[PET-OMat-S (machine-learned potential)] MnCoNi2Te8 in C2/m, no. 12 (remark: not the ground state; doubtful: it includes the strain energy of another functional's geometry): mixing energy relative to CoNiTe4 and MnNiTe4 in the P2/m structure = 6.597 meV atom⁻¹